{"formula": "Mg3Pd4Cu", "sg": "R-3m", "xc": "r2SCAN", "mean Bader basin volume V_Bader of Mg [Å3]": 5.3, "mean Bader basin volume V_Bader of Pd [Å3]": 22.6, "mean Bader basin volume V_Bader of Cu [Å3]": 12.8}
{"formula": "MnCr(PO4)2", "sg": "P21/m", "xc": "r2SCAN+U shifted to the HSE06 gap", "index of refraction at 32° to the a-axis for a wavelength of 589 nm": 1.84, "index of refraction along b at a wavelength of 589 nm": 1.89, "589 nm refractive index for polarization 34° off the c-axis": 2.06}
{"formula": "CeAgPa2O8", "sg": "F222", "xc": "r2SCAN shifted to the HSE06 gap", "static refractive index n(0)": 2.45, "electronic dielectric constant": 6.01, "n(589 nm)": 3.24, "long-wavelength refractive-index anisotropy": 0.229, "optical birefringence at 589 nm": 1.630, "direct optical absorption onset E_onset at 1 μm⁻¹ [eV]": 2.08}
{"formula": "Sr2NiTeO6", "sg": "I4/m", "xc": "r2SCAN+U", "largest local spin moment inside an integration sphere [μB]": 1.71}